crystal	space group	case	method	remark	result
Mg2HgO3	Immm	-	mBJ	-	directional harmonic mean hole mass ⟨1/mh*⟩⁻¹ 1.387 m_e
GePb3	P-4m2	-	DFT (PBE)	doubtful	average electron speed at the Fermi level 5.461 10⁵ m/s
MoSTe	Cm	uniaxial strain ∥ [001]: +1.5%	DFT-LDA	-	elastic strain energy 2.055 meV/atom; σ_uniaxial (tensile > 0) 2.042 GPa
Bi2Te2S	R3m	-	MACE-MPA-0+D3(BJ) (machine-learned potential)	without LO-TO splitting	ω_max(Γ) 215 1/cm